cinnabar-type mercuric selenide (P3221), sheared by +3.6% between the [11-20] and [1-100] axes; HSE06+D3(BJ); onset of the high-absorption region (α ≥ 10/μm) 2.652 eV; R at 589 nm 31.49 %; refractive index at 589 nm 3.552; extinction coefficient at 589 nm 0.132; refractive index at 193 nm 1.221; extinction coefficient at 193 nm 2.036 [experiment: unstrained HgSe (F-43m): refractive index 3.46 (at 589 nm)]
molybdenum diselenide (P-6m2), at p = 1.5 GPa; DFT-LDA; onset of the high-absorption region (α ≥ 10/μm) 1.793 eV; R at 589 nm 45.62 %; refractive index at 589 nm 4.914; extinction coefficient at 589 nm 1.082; refractive index at 193 nm 1.257; extinction coefficient at 193 nm 2.305 [experiment: MoSe2 (P63/mmc) at ambient pressure: refractive index 4.22]
ScBiSb2S3Te3 (Pm); r2SCAN+D3(BJ) (remark: doubtful); onset of the high-absorption region (α ≥ 10/μm) 1.524 eV
monoclinic Ba2BiTaO6, uniaxial [001] strain of +1.5%, laterally clamped; HSE06 hybrid DFT; onset of the high-absorption region (α ≥ 10/μm) 4.285 eV; R at 589 nm 13.82 %; refractive index at 589 nm 2.184; extinction coefficient at 589 nm 0.000; refractive index at 193 nm 2.601; extinction coefficient at 193 nm 1.127
PbZrO3 (R-3c), +4.5% shear strain between [1-100] and [0001]; HSE06 hybrid DFT; onset of the high-absorption region (α ≥ 10/μm) 4.593 eV; R at 589 nm 16.16 %; refractive index at 589 nm 2.345; extinction coefficient at 589 nm 0.000; refractive index at 193 nm 2.921; extinction coefficient at 193 nm 1.534 [experiment: unstrained PbZrO3 (Pbam): refractive index 2.18 (at 589 nm, middle principal value)]
alpha-quartz SiO2 (P3221); r2SCAN meta-GGA; onset of the high-absorption region (α ≥ 10/μm) 8.415 eV; R at 589 nm 4.536 %; refractive index at 589 nm 1.541; extinction coefficient at 589 nm 0.000; refractive index at 193 nm 1.669; extinction coefficient at 193 nm 0.000 [experiment: refractive index 1.553 (quartz, at 589.3 nm, 293 K)]
MgGa2SnN4 (Amm2); r2SCANh; onset of the high-absorption region (α ≥ 10/μm) 3.290 eV; refractive index at 193 nm 2.896; extinction coefficient at 193 nm 0.908
cubic perovskite potassium niobium oxide, uniaxial [001] strain of +3%, laterally clamped; rSCAN; onset of the high-absorption region (α ≥ 10/μm) 2.720 eV; R at 589 nm 20.91 %; refractive index at 589 nm 2.685; extinction coefficient at 589 nm 0.000; refractive index at 193 nm 1.474; extinction coefficient at 193 nm 0.602 [experiment: unstrained KNbO3 (Amm2): refractive index 2.3]
CsFeO6I (P312), at p = 5 GPa; rMGGAC; onset of the high-absorption region (α ≥ 10/μm) 2.794 eV; R at 589 nm 14.17 %; refractive index at 589 nm 2.207; extinction coefficient at 589 nm 0.000; refractive index at 193 nm 1.435; extinction coefficient at 193 nm 0.790
CsK2TlCl4 (P2/m), +1.5% equibiaxial strain in (010); DFT (PBEsol); onset of the high-absorption region (α ≥ 10/μm) 4.444 eV; R at 589 nm 8.737 %; refractive index at 589 nm 1.839; extinction coefficient at 589 nm 0.000; refractive index at 193 nm 1.619; extinction coefficient at 193 nm 0.704
HfZrSi2C4 (P3m1), +3% biaxial strain in the (0001) plane; ωB97X; onset of the high-absorption region (α ≥ 10/μm) 6.207 eV; R at 589 nm 18.36 %; refractive index at 589 nm 2.499; extinction coefficient at 589 nm 0.000; refractive index at 193 nm 4.080; extinction coefficient at 193 nm 1.087
Cu2ZnSiS4 (Pmn21); HSE06 hybrid DFT; onset of the high-absorption region (α ≥ 10/μm) 4.197 eV; R at 589 nm 18.07 %; refractive index at 589 nm 2.478; extinction coefficient at 589 nm 0.000; refractive index at 193 nm 2.666; extinction coefficient at 193 nm 1.325
zinc(II) oxide (P3m1), +3.6% equibiaxial strain in (0001), other strain components zero; DFT (PBEsol); onset of the high-absorption region (α ≥ 10/μm) 2.329 eV; R at 589 nm 14.46 %; refractive index at 589 nm 2.121; extinction coefficient at 589 nm 0.421; refractive index at 193 nm 1.949; extinction coefficient at 193 nm 0.740 [experiment: unstrained ZnO (P63mc): refractive index 2 (visible)]
silicon diselenide (Ibam), at p = 6 GPa; r2SCAN+D3(BJ); onset of the high-absorption region (α ≥ 10/μm) 3.192 eV; R at 589 nm 23.80 %; refractive index at 589 nm 2.905; extinction coefficient at 589 nm 0.002; refractive index at 193 nm 2.913; extinction coefficient at 193 nm 2.385
B6NP5 (Pmm2); r2SCAN+D4; onset of the high-absorption region (α ≥ 10/μm) 3.777 eV; R at 589 nm 26.36 %; refractive index at 589 nm 3.110; extinction coefficient at 589 nm 0.031; refractive index at 193 nm 4.197; extinction coefficient at 193 nm 2.813
CsCaSbCl6 (P312), +1% equibiaxial strain in (0001), other strain components zero; DD-r2SCANH; onset of the high-absorption region (α ≥ 10/μm) 6.009 eV; R at 589 nm 6.316 %; refractive index at 589 nm 1.671; extinction coefficient at 589 nm 0.000; refractive index at 193 nm 1.816; extinction coefficient at 193 nm 1.979
SrPbMgH6 (P3m1); mBJ; onset of the high-absorption region (α ≥ 10/μm) 3.783 eV; R at 589 nm 16.64 %; refractive index at 589 nm 2.378; extinction coefficient at 589 nm 0.000; refractive index at 193 nm 1.607; extinction coefficient at 193 nm 1.529
CsKTeF6 (P312); DD-RSH-CAM; onset of the high-absorption region (α ≥ 10/μm) 8.495 eV; R at 589 nm 2.756 %; refractive index at 589 nm 1.398; extinction coefficient at 589 nm 0.000; refractive index at 193 nm 1.509; extinction coefficient at 193 nm 0.000
rock-salt tin(II) telluride (Fm-3m), uniaxial [111] strain of +1.5%, laterally clamped; mBJ; onset of the high-absorption region (α ≥ 10/μm) 0.852 eV; R at 589 nm 72.31 %; refractive index at 589 nm 3.101; extinction coefficient at 589 nm 5.289; refractive index at 193 nm 1.550; extinction coefficient at 193 nm 1.668 [experiment: unstrained SnTe (Fm-3m): refractive index 6.5]
stannous oxide (Pca21), uniaxial strain ε = +3% along [100]; rev-vdW-DF2; onset of the high-absorption region (α ≥ 10/μm) 2.709 eV; R at 589 nm 25.70 %; refractive index at 589 nm 3.051; extinction coefficient at 589 nm 0.115; refractive index at 193 nm 1.673; extinction coefficient at 193 nm 1.261 [experiment: unstrained SnO (P4/nmm): refractive index 2.78 (at 589 nm)]
W3Se3S2Te (Cm); HSE06+D3; onset of the high-absorption region (α ≥ 10/μm) 2.406 eV; R at 589 nm 34.98 %; refractive index at 589 nm 3.895; extinction coefficient at 589 nm 0.041; refractive index at 193 nm 2.547; extinction coefficient at 193 nm 2.291
BaAg2GeSSe3 (Cm); r2SCAN meta-GGA; onset of the high-absorption region (α ≥ 10/μm) 2.289 eV; R at 589 nm 27.70 %; refractive index at 589 nm 3.204; extinction coefficient at 589 nm 0.231; refractive index at 193 nm 2.047; extinction coefficient at 193 nm 1.756
CaSbO3 (R-3); r2SCAN meta-GGA; onset of the high-absorption region (α ≥ 10/μm) 2.478 eV; R at 589 nm 20.31 %; refractive index at 589 nm 2.641; extinction coefficient at 589 nm 0.000; refractive index at 193 nm 2.011; extinction coefficient at 193 nm 1.078
BaSrNH (P63mc), on the lattice of BaCaNH; DFT (PBEsol); onset of the high-absorption region (α ≥ 10/μm) 1.973 eV; R at 589 nm 34.39 %; refractive index at 589 nm 3.621; extinction coefficient at 589 nm 0.850; refractive index at 193 nm 1.409; extinction coefficient at 193 nm 1.118
beta-beryllia, +2% equibiaxial strain in (100); r2SCAN meta-GGA; onset of the high-absorption region (α ≥ 10/μm) 8.534 eV; R at 589 nm 6.353 %; refractive index at 589 nm 1.674; extinction coefficient at 589 nm 0.000; refractive index at 193 nm 1.810; extinction coefficient at 193 nm 0.000 [experiment: unstrained BeO (hexagonal, P63mc): refractive index 1.719 (293 K)]
chalcopyrite silver aluminium selenide; HSE06 hybrid DFT; onset of the high-absorption region (α ≥ 10/μm) 3.854 eV; R at 589 nm 18.46 %; refractive index at 589 nm 2.507; extinction coefficient at 589 nm 0.001; refractive index at 193 nm 2.406; extinction coefficient at 193 nm 1.628 [experiment: refractive index 2.47 (chalcopyrite)]
Ca2VO4 (I-42d), spins alternating (001) planes; HSE06 hybrid DFT; onset of the high-absorption region (α ≥ 10/μm) 6.249 eV; R at 589 nm 8.455 %; refractive index at 589 nm 1.820; extinction coefficient at 589 nm 0.000; refractive index at 193 nm 2.374; extinction coefficient at 193 nm 0.314
Mg5HgS4Se2 (P3m1), -1.5% equibiaxial strain in (11-20); HSE06 hybrid DFT; onset of the high-absorption region (α ≥ 10/μm) 4.334 eV; R at 589 nm 14.58 %; refractive index at 589 nm 2.235; extinction coefficient at 589 nm 0.002; refractive index at 193 nm 2.840; extinction coefficient at 193 nm 0.887
ordered Ga0.4Al0.6P (Cm), uniaxial strain ε = +0.75% along [100]; DFT (PBEsol); onset of the high-absorption region (α ≥ 10/μm) 2.942 eV; R at 589 nm 31.60 %; refractive index at 589 nm 3.568; extinction coefficient at 589 nm 0.010; refractive index at 193 nm 1.195; extinction coefficient at 193 nm 2.754
Pb3Be3S2Se4 (Cm), uniaxial strain ε = -0.75% along [010]; DFT (PBEsol); onset of the high-absorption region (α ≥ 10/μm) 1.798 eV; R at 589 nm 33.57 %; refractive index at 589 nm 3.634; extinction coefficient at 589 nm 0.639; refractive index at 193 nm 1.658; extinction coefficient at 193 nm 2.071
yttrium sesquiselenide (P-3m1), sheared by +1.5% between the [1-100] and [0001] axes; QSGW; onset of the high-absorption region (α ≥ 10/μm) 3.012 eV; R at 589 nm 25.82 %; refractive index at 589 nm 3.066; extinction coefficient at 589 nm 0.000; refractive index at 193 nm 2.227; extinction coefficient at 193 nm 2.131
Zn2Hg2SSe3 (P-421m); r2SCAN meta-GGA; onset of the high-absorption region (α ≥ 10/μm) 1.851 eV; R at 589 nm 25.89 %; extinction coefficient at 589 nm 0.564; refractive index at 193 nm 2.008; extinction coefficient at 193 nm 1.702